Calculated properties

r2SCAN predicts that tetragonal ZnPt(CN)4 (P4_2/mcm) has a density of 3.13 g/cm^3, a formation energy with respect to competing phases of 225 meV atom⁻¹ and a cohesive energy Ec of 5.58 eV atom⁻¹. Experimentally, CuMnO2 (C2/m) has a density of 5.34 g/cm³ (crednerite). r2SCAN gives monoclinic CuMnO2 a density of 5.46 g/cm^3, a formation energy with respect to competing phases of -14 meV atom⁻¹ and a cohesive energy Ec of 4.72 eV atom⁻¹. r2SCAN+U predicts that KTi2F7 (Amm2) has a density of 2.78 g/cm^3 and a formation energy with respect to competing phases of 25 meV atom⁻¹. r2SCAN+rVV10 predicts that hexagonal Mn2OsO3(OH)3 (P6_3cm) has a density of 5.58 g/cm^3, a formation energy with respect to competing phases of 118 meV atom⁻¹, a cohesive energy Ec of 4.69 eV atom⁻¹ and a density of states at the Fermi level of 0.05 per eV per atom.